With r²SCAN, we obtain for Zn diffusion along the coincidence interface of Cu(111) with C-terminated 3C-SiC(-1-1-1) (13:9 coincidence cell, rotation angle 13.9°, SiC strained by -1.4% and -1.4%) (remark: this method missed its lab check; an idealized interface) an activation energy Q for diffusion parallel to [$\bar{1}$01], incl. any defect formation of 1.06 eV, an activation energy Q for diffusion parallel to [1$\bar{2}$1], incl. any defect formation of 1.06 eV, an activation energy in the easiest direction minus the bulk value of -0.85 eV and a Q$_{gb}$,min − Q$_{bulk}$ + E$_{seg}$ of -0.92 eV.